First-principles data

r2SCAN+rVV10 predicts that SnGeO4 in Cmmm (temperature: 900, phases: crystal) has a volume of the crystal at 900 K from ab initio molecular dynamics of 10.81 A^3/atom.